Crystal, Symmetry, Case, Functional, Mean atomic volume [A^3/atom]
La₄Se₃SCl₄, Pm, "(001) biaxial strain, ε = +1.2%", r²SCAN, 25
MoWF10, P-1, -, BEEF-vdW, 15
Y₂O₂Te, I4/mmm, "(110) biaxial strain, ε = +1.6%", r²SCAN, 20
SnSi5, I-4m2, -, r²SCAN, 22
N₄IBr₃Cl₄, P1̄, -, rVV10, 28
Na2GeBr3Cl, Amm2, -, HISS, 29
WMoRu₃Ag₃, Amm2, -, PBEsol, 15
NaLiClBr, Pmm2, -, PET-OMAD-S (machine-learned potential), 27
CsRbAu₂, P4/mmm, -, OFR2, 35
LuScSe₂BrCl, Pmm2, -, vdW-DF, 29
HfZrMn₂Fe₂P₄, C222, -, r2SCAN+rVV10, 13
ZrTaAg, P4/nmm, -, SCAN, 19